First-principles data

r2SCAN+rVV10 gives MgSnAsP (Cc) a crystal density of 3.97 g/cm^3, an energy above the lowest-energy combination of other phases of 2 meV per atom and a cohesive energy per atom of 3.37 eV atom⁻¹. r2SCAN predicts that BeSnP2 (I-42d) has a crystal density of 3.96 g/cm^3, an energy above the lowest-energy combination of other phases of 5 meV per atom and a cohesive energy per atom of 3.75 eV atom⁻¹. r2SCAN gives MgGa2GeN4 (I-42m) a crystal density of 5.25 g/cm^3, an energy above the lowest-energy combination of other phases of 23 meV per atom and a cohesive energy per atom of 4.45 eV atom⁻¹. HSE06 predicts that cubic AgS$_2$ (Pa$\bar{3}$) has a crystal density of 4.77 g/cm^3 and an energy above the lowest-energy combination of other phases of 110 meV per atom. r2SCAN predicts that monoclinic Cl$_5$KTe (Cc) has a crystal density of 2.60 g/cm^3, an energy above the lowest-energy combination of other phases of 45 meV per atom and a cohesive energy per atom of 2.53 eV atom⁻¹. r2SCAN+rVV10 gives PrBi2O4Br (P4/mmm) a crystal density of 8.10 g/cm^3 and an energy above the lowest-energy combination of other phases of -74 meV per atom. r2SCAN predicts that double perovskite AlCa$_2$O$_6$Ta has a crystal density of 5.77 g/cm^3, an energy above the lowest-energy combination of other phases of -30 meV per atom and a cohesive energy per atom of 6.63 eV atom⁻¹. r2SCAN gives ZnWN2 (P63/mmc) a crystal density of 11.71 g/cm^3, an energy above the lowest-energy combination of other phases of 35 meV per atom and a cohesive energy per atom of 5.17 eV atom⁻¹. r2SCAN gives hexagonal Ga$_6$La$_2$Sr (P6/mmm) a crystal density of 5.91 g/cm^3, an energy above the lowest-energy combination of other phases of -4 meV per atom, a cohesive energy per atom of 3.72 eV atom⁻¹ and a N(E$_F$) of 0.34 per eV per atom. r2SCAN gives tetragonal CaGd$_2$Te$_4$ (I$\bar{4}$2d) a crystal density of 6.74 g/cm^3, an energy above the lowest-energy combination of other phases of 70 meV per atom and a cohesive energy per atom of 4.41 eV atom⁻¹. r2SCAN predicts that AgZn2AlS4 (I-42m) has a crystal density of 4.01 g/cm^3, an energy above the lowest-energy combination of other phases of 13 meV per atom and a cohesive energy per atom of 3.59 eV atom⁻¹. r2SCAN predicts that cubic O$_4$Sm$_2$Sr (Fd$\bar{3}$m) has a crystal density of 6.00 g/cm^3 and an energy above the lowest-energy combination of other phases of 37 meV per atom. r2SCAN+rVV10 predicts that tetragonal Cu$_2$MgSnTe$_4$ (I$\bar{4}$) has a crystal density of 5.49 g/cm^3, an energy above the lowest-energy combination of other phases of 30 meV per atom and a cohesive energy per atom of 3.28 eV atom⁻¹. r2SCAN+rVV10 predicts that monoclinic Cs$_2$GeTe$_3$ (C2/m) has a crystal density of 4.54 g/cm^3, an energy above the lowest-energy combination of other phases of 14 meV per atom and a cohesive energy per atom of 2.99 eV atom⁻¹. r2SCAN gives Sc3Cu4Ga4 (Immm) a crystal density of 6.29 g/cm^3, an energy above the lowest-energy combination of other phases of 38 meV per atom, a cohesive energy per atom of 4.01 eV atom⁻¹ and a N(E$_F$) of 0.65 per eV per atom. r2SCAN gives benitoite-type BaO$_9$Si$_3$Zr a crystal density of 3.78 g/cm^3, an energy above the lowest-energy combination of other phases of -10 meV per atom and a cohesive energy per atom of 6.67 eV atom⁻¹. In the lab, BaO9Si3Zr (P-6c2) shows a density of 3.85 g/cm³ (benitoite structure, X-ray density, X-ray powder diffraction). r2SCAN gives hexagonal CdN$_3$Ta$_2$ (P6$_3$/mcm) a crystal density of 12.70 g/cm^3, an energy above the lowest-energy combination of other phases of 383 meV per atom, a cohesive energy per atom of 5.92 eV atom⁻¹ and a N(E$_F$) of 0.02 per eV per atom. vdW-DF-cx gives rhombohedral Li$_4$Pd$_3$ (R$\bar{3}$m) a crystal density of 6.14 g/cm^3, an energy above the lowest-energy combination of other phases of 25 meV per atom and a N(E$_F$) of 0.24 per eV per atom. r2SCAN+U gives MgMoF6 (R-3) a crystal density of 3.67 g/cm^3 and an energy above the lowest-energy combination of other phases of -35 meV per atom. r2SCAN+rVV10 gives orthorhombic O$_7$SeTe$_2$ (Pmn2$_1$) a crystal density of 4.92 g/cm^3, an energy above the lowest-energy combination of other phases of 37 meV per atom and a cohesive energy per atom of 3.70 eV atom⁻¹. Experiment gives O7SeTe2 (Pmn21) a density of 4.85 g/cm³ (X-ray diffraction). r2SCAN gives orthorhombic CdO$_2$Rb$_2$ (Pbcn) a crystal density of 4.94 g/cm^3, an energy above the lowest-energy combination of other phases of -23 meV per atom and a cohesive energy per atom of 2.90 eV atom⁻¹. r2SCAN+rVV10 predicts that TlPdF6 (P-1) has a crystal density of 6.47 g/cm^3, an energy above the lowest-energy combination of other phases of 58 meV per atom and a cohesive energy per atom of 3.24 eV atom⁻¹. r2SCAN predicts that orthorhombic AsAu$_3$Sr$_2$ (Fmmm) has a crystal density of 9.25 g/cm^3, an energy above the lowest-energy combination of other phases of 36 meV per atom, a cohesive energy per atom of 3.67 eV atom⁻¹ and a N(E$_F$) of 0.31 per eV per atom. r2SCAN gives CrB-type NiPr a crystal density of 7.44 g/cm^3, an energy above the lowest-energy combination of other phases of -12 meV per atom and a N(E$_F$) of 0.77 per eV per atom.